Simulation summary

## CdSbP (space group R3m)
DFT (r2SCAN) results
volume: 23.6 Å³/atom